crystal  case  functional  remark  E_ads (negative for stable adsorption) [eV]
EtOH adsorbed on amorphous SiO2 with 2.1 OSiMe3 and 2.1 OH per nm²  molecular adsorbate, areal density 0.69 nm⁻²  r²SCAN+rVV10  not checked against measurements; distant slab atoms move, so it may depend on the cell's size; one small patch, and a learned potential made the glass; the surface is metastable, as it has a lower form  -0.82